Within DFT (PBEsol), Al4Se3STe2 (Cm) is found to have an E_form of -0.73 eV/atom. Within hybrid DFT (HSE06), CdMgBeSSe2 (Pmm2) ((1,1) superlattice) is found to have a computed band-gap energy of 2.73 eV. SnPtO (Pca2_1) was studied in MACE-MPA-0 (machine-learned potential), where its incompressibility equals 122 GPa. Within hybrid DFT (HSE06), Zn2Ni2SrBaGe4 (C222) is found to have a computed band-gap energy of 0.00 eV.